First-principles data

BeCdP4Sn2 (I-4, no. 82) was studied in TASK, where its calculated energy difference ΔEg between the smallest direct and fundamental band gaps in TASK equals 0.12 eV. SbSe2 (C2/m, no. 12) was studied in TASK, where its calculated energy difference ΔEg between the smallest direct and fundamental band gaps in TASK equals 0.04 eV. Within TASK, orthorhombic Ge2Sr is found to have a calculated energy difference ΔEg between the smallest direct and fundamental band gaps in TASK of 0.23 eV. ClI3Nb (C2/m, no. 12) was studied in TASK, where its calculated energy difference ΔEg between the smallest direct and fundamental band gaps in TASK equals 0.05 eV. Within TASK, SnS2 (R-3m) is found to have a calculated energy difference ΔEg between the smallest direct and fundamental band gaps in TASK of 0.20 eV. Within TASK, Sc2Se4Zn spinel is found to have a calculated energy difference ΔEg between the smallest direct and fundamental band gaps in TASK of 0.00 eV. Cd4S5Zn (Cmc21, no. 36) was studied in TASK, where its calculated energy difference ΔEg between the smallest direct and fundamental band gaps in TASK equals 0.00 eV. cubic GeMg2 was studied in TASK, where its calculated energy difference ΔEg between the smallest direct and fundamental band gaps in TASK equals 1.87 eV. Cd2InLiSe4 (Cm, no. 8) was studied in TASK, where its calculated energy difference ΔEg between the smallest direct and fundamental band gaps in TASK equals 0.00 eV. Within TASK, Ba5Mo2N7 (P-1, no. 2) is found to have a calculated energy difference ΔEg between the smallest direct and fundamental band gaps in TASK of 0.00 eV. Within TASK, AuSe2 (P21/m, no. 11) is found to have a calculated energy difference ΔEg between the smallest direct and fundamental band gaps in TASK of 0.63 eV. wolframite InO4Ta was studied in TASK, where its calculated energy difference ΔEg between the smallest direct and fundamental band gaps in TASK equals 0.20 eV. Within TASK, Cs2CeO3 (Cmc21) is found to have a calculated energy difference ΔEg between the smallest direct and fundamental band gaps in TASK of 0.00 eV. BeHg2Te3 (Cmc21, no. 36) was studied in TASK, where its calculated energy difference ΔEg between the smallest direct and fundamental band gaps in TASK equals 0.00 eV. Within TASK, O3PdSr2 (Immm, no. 71) is found to have a calculated energy difference ΔEg between the smallest direct and fundamental band gaps in TASK of 0.48 eV. Within TASK, O10Sn4Ti (P-421m, no. 113) is found to have a calculated energy difference ΔEg between the smallest direct and fundamental band gaps in TASK of 0.00 eV.